Computed values

Task: estimate the PBEsol result for O on the C site (site 1 of 2) in rhombohedral Ti₅V₂C₃ [R3̄m] (1 out of 12) (remark: doubtful: the cells may differ in a second way, such as a distortion that only some of them made, so their differences needn't come from the stated change).
Answer: substitution energy -4.3 eV

Task: estimate the optB86b-vdW result for a neutral Mo antisite on the Te site in monoclinic Mo₂S₃Te [C2/m] (supercell of 24 atoms).
Answer: net spin moment of the cell 2 μB and largest spin moment on one atom 1.769 μB

Task: estimate the PBEsol result for BaLaSi2 [Cmcm].
Answer: density of states within about 0.4 eV of the Fermi level 0.667 states/eV per atom

Task: estimate the r2SCAN+rVV10 result for the (010) face of orthorhombic CdNiF₄ [Cmmm] (film thickness 10.4 Å).
Answer: electron affinity 4.9 eV

Task: estimate the PBEsol result for monoclinic Ag₂Al₂SSe₃ [C2].
Answer: mean electron effective mass 0.15 electron masses

Q: What does PET-OMat-S (machine-learned potential) give for the (101) face of tetragonal Ti₄FeRh [P4/mmm] (film thickness 11.4 Å)?
A: The surface energy is 2.1 J/m².

Q: What does PBEsol give for tetragonal ZrTiPd [I4mm]?
A: The elastic constant C13 is 128.7 GPa, the elastic constant C33 is 159.4 GPa, the elastic constant C44 is 74.69 GPa, the Poisson's ratio (Hill average) is 0.344, the longitudinal speed of sound in a polycrystal is 5.192 km/s and the transverse speed of sound in a polycrystal is 2.535 km/s.

Q: What does PET-MAD-S 1.6 (machine-learned potential) give for Ga on the Cd site in tetragonal AgCuCdGeSe₄ [I4̄] (1 out of 4)?
A: The substitution energy is 0.6 eV.